DFT results

We ran r²SCAN on HfNiGe2 [P4/nmm] (remark: metallic, and in good metals electrons carry most of the heat) and found that its K/G is 1.82, its speed of longitudinal sound waves is 4.85 km s⁻¹, its shear sound velocity is 2.73 km s⁻¹, its average sound speed v_avg is 3.04 km s⁻¹, its θ_Debye is 361 K and its theoretical minimum κL is 0.91 W m⁻¹ K⁻¹.
When V5Mo4Ni [P4/mmm] is calculated with r²SCAN (remark: metallic, and in good metals electrons carry most of the heat), the K/G is 3.34, the speed of longitudinal sound waves is 6.15 km s⁻¹, the shear sound velocity is 2.84 km s⁻¹, the average sound speed v_avg is 3.20 km s⁻¹, the θ_Debye is 396 K and the theoretical minimum κL is 1.1 W m⁻¹ K⁻¹.
We ran r²SCAN on Nb4MoRh5 [No. 47] (remark: metallic, and in good metals electrons carry most of the heat) and found that its K/G is 2.75, its speed of longitudinal sound waves is 5.86 km s⁻¹, its shear sound velocity is 2.90 km s⁻¹, its average sound speed v_avg is 3.26 km s⁻¹, its θ_Debye is 390 K and its theoretical minimum κL is 1.0 W m⁻¹ K⁻¹.
We ran r2SCAN+rVV10 on C10H12N2NiO6S2 [No. 2] and found that its K/G is 2.11, its speed of longitudinal sound waves is 4.84 km s⁻¹, its shear sound velocity is 2.60 km s⁻¹, its average sound speed v_avg is 2.91 km s⁻¹, its θ_Debye is 411 K and its theoretical minimum κL is 1.3 W m⁻¹ K⁻¹.
We ran r²SCAN on Sr2PdPt3Ge4 [No. 115] (remark: metallic, and in good metals electrons carry most of the heat) and found that its K/G is 3.17, its speed of longitudinal sound waves is 3.97 km s⁻¹, its shear sound velocity is 1.87 km s⁻¹, its average sound speed v_avg is 2.10 km s⁻¹, its θ_Debye is 232 K and its theoretical minimum κL is 0.59 W m⁻¹ K⁻¹.
We ran r²SCAN on Li2Co12P7 [P-6] (remark: metallic, and in good metals electrons carry most of the heat) and found that its K/G is 2.03, its speed of longitudinal sound waves is 6.91 km s⁻¹, its shear sound velocity is 3.77 km s⁻¹, its average sound speed v_avg is 4.20 km s⁻¹, its θ_Debye is 562 K and its theoretical minimum κL is 1.6 W m⁻¹ K⁻¹.
We ran r²SCAN on BiTeO4 [No. 9] and found that its K/G is 2.03, its speed of longitudinal sound waves is 4.12 km s⁻¹, its shear sound velocity is 2.25 km s⁻¹, its average sound speed v_avg is 2.50 km s⁻¹, its θ_Debye is 309 K and its theoretical minimum κL is 0.82 W m⁻¹ K⁻¹.
We ran r2SCAN+U on CuCrSbO6 [P42nm] and found that its K/G is 2.42, its speed of longitudinal sound waves is 7.46 km s⁻¹, its shear sound velocity is 3.85 km s⁻¹, its average sound speed v_avg is 4.31 km s⁻¹, its θ_Debye is 591 K and its theoretical minimum κL is 1.8 W m⁻¹ K⁻¹.
When CoPt4 [I4/m] is calculated with r²SCAN (remark: metallic, and in good metals electrons carry most of the heat), the K/G is 2.67, the speed of longitudinal sound waves is 4.37 km s⁻¹, the shear sound velocity is 2.18 km s⁻¹, the average sound speed v_avg is 2.45 km s⁻¹, the θ_Debye is 298 K and the theoretical minimum κL is 0.81 W m⁻¹ K⁻¹.
We ran r²SCAN on La2OSe2 [No. 14] and found that its K/G is 2.24, its speed of longitudinal sound waves is 4.38 km s⁻¹, its shear sound velocity is 2.32 km s⁻¹, its average sound speed v_avg is 2.59 km s⁻¹, its θ_Debye is 264 K and its theoretical minimum κL is 0.59 W m⁻¹ K⁻¹.
When La2MgIr3As4 [No. 115] is calculated with r²SCAN (remark: metallic, and in good metals electrons carry most of the heat), the K/G is 2.87, the speed of longitudinal sound waves is 4.34 km s⁻¹, the shear sound velocity is 2.12 km s⁻¹, the average sound speed v_avg is 2.38 km s⁻¹, the θ_Debye is 263 K and the theoretical minimum κL is 0.66 W m⁻¹ K⁻¹.
When Li2PO2N [Cmc21] is calculated with r²SCAN, the K/G is 1.49, the speed of longitudinal sound waves is 8.25 km s⁻¹, the shear sound velocity is 4.91 km s⁻¹, the average sound speed v_avg is 5.44 km s⁻¹, the θ_Debye is 764 K and the theoretical minimum κL is 2.2 W m⁻¹ K⁻¹.
When Ag5Ge2O6 [No. 162] is calculated with r²SCAN (remark: metallic, and in good metals electrons carry most of the heat), the K/G is 3.21, the speed of longitudinal sound waves is 5.26 km s⁻¹, the shear sound velocity is 2.47 km s⁻¹, the average sound speed v_avg is 2.78 km s⁻¹, the θ_Debye is 357 K and the theoretical minimum κL is 1.1 W m⁻¹ K⁻¹.
We ran r²SCAN on ordered Hf0.25Ti0.75 [No. 194] (remark: metallic, and in good metals electrons carry most of the heat) and found that its K/G is 2.14, its speed of longitudinal sound waves is 5.08 km s⁻¹, its shear sound velocity is 2.72 km s⁻¹, its average sound speed v_avg is 3.04 km s⁻¹, its θ_Debye is 342 K and its theoretical minimum κL is 0.83 W m⁻¹ K⁻¹.
When PrRu2Al10 [No. 63] is calculated with r²SCAN (remark: metallic, and in good metals electrons carry most of the heat), the K/G is 1.55, the speed of longitudinal sound waves is 6.87 km s⁻¹, the shear sound velocity is 4.04 km s⁻¹, the average sound speed v_avg is 4.48 km s⁻¹, the θ_Debye is 525 K and the theoretical minimum κL is 1.3 W m⁻¹ K⁻¹.
When Ir3AuBi8 [No. 148] is calculated with r2SCAN+rVV10 (remark: metallic, and in good metals electrons carry most of the heat), the K/G is 3.50, the speed of longitudinal sound waves is 3.13 km s⁻¹, the shear sound velocity is 1.43 km s⁻¹, the average sound speed v_avg is 1.61 km s⁻¹, the θ_Debye is 163 K and the theoretical minimum κL is 0.39 W m⁻¹ K⁻¹.
When Cu3TaTe3Se [R3m] is calculated with r2SCAN+rVV10, the K/G is 1.54, the speed of longitudinal sound waves is 3.24 km s⁻¹, the shear sound velocity is 1.91 km s⁻¹, the average sound speed v_avg is 2.11 km s⁻¹, the θ_Debye is 216 K and the theoretical minimum κL is 0.46 W m⁻¹ K⁻¹.
When LaPd7As2 [No. 139] is calculated with r²SCAN (remark: metallic, and in good metals electrons carry most of the heat), the K/G is 3.91, the speed of longitudinal sound waves is 4.27 km s⁻¹, the shear sound velocity is 1.87 km s⁻¹, the average sound speed v_avg is 2.11 km s⁻¹, the θ_Debye is 241 K and the theoretical minimum κL is 0.66 W m⁻¹ K⁻¹.
We ran r²SCAN on NiPtAs4 [No. 14] (remark: metallic, and in good metals electrons carry most of the heat) and found that its K/G is 1.56, its speed of longitudinal sound waves is 5.30 km s⁻¹, its shear sound velocity is 3.12 km s⁻¹, its average sound speed v_avg is 3.45 km s⁻¹, its θ_Debye is 400 K and its theoretical minimum κL is 0.97 W m⁻¹ K⁻¹.
When BiFe2SnO6 [No. 1] is calculated with r2SCAN+U, the K/G is 2.65, the speed of longitudinal sound waves is 5.59 km s⁻¹, the shear sound velocity is 2.80 km s⁻¹, the average sound speed v_avg is 3.14 km s⁻¹, the θ_Debye is 405 K and the theoretical minimum κL is 1.2 W m⁻¹ K⁻¹.
We ran r²SCAN on HfIrGa [P-62m] (remark: metallic, and in good metals electrons carry most of the heat) and found that its K/G is 2.29, its speed of longitudinal sound waves is 4.50 km s⁻¹, its shear sound velocity is 2.37 km s⁻¹, its average sound speed v_avg is 2.65 km s⁻¹, its θ_Debye is 308 K and its theoretical minimum κL is 0.79 W m⁻¹ K⁻¹.
When Mg2MnF6 [No. 162] is calculated with r2SCAN+U, the K/G is 2.18, the speed of longitudinal sound waves is 6.62 km s⁻¹, the shear sound velocity is 3.53 km s⁻¹, the average sound speed v_avg is 3.95 km s⁻¹, the θ_Debye is 521 K and the theoretical minimum κL is 1.5 W m⁻¹ K⁻¹.
When Ag2ZnGeTe4 [No. 121] is calculated with r2SCAN+rVV10, the K/G is 3.17, the speed of longitudinal sound waves is 3.40 km s⁻¹, the shear sound velocity is 1.60 km s⁻¹, the average sound speed v_avg is 1.80 km s⁻¹, the θ_Debye is 173 K and the theoretical minimum κL is 0.38 W m⁻¹ K⁻¹.
We ran r²SCAN on Li3Zn2Sn4 [P63/mmc] (remark: metallic, and in good metals electrons carry most of the heat) and found that its K/G is 1.55, its speed of longitudinal sound waves is 4.01 km s⁻¹, its shear sound velocity is 2.36 km s⁻¹, its average sound speed v_avg is 2.62 km s⁻¹, its θ_Debye is 279 K and its theoretical minimum κL is 0.63 W m⁻¹ K⁻¹.